Calculated properties

1. Ti3V5O16 (space group Cm): r²SCAN+U shifted to the HSE06 gap refractive index n (λ → ∞) 2.42, ion-clamped dielectric constant 5.86, 589 nm refractive index 2.67, Δn (long-wavelength limit) 0.121, Δn(589 nm) 0.115, direct optical absorption onset E$_{onset}$ at 1 μm⁻¹ 2.29 eV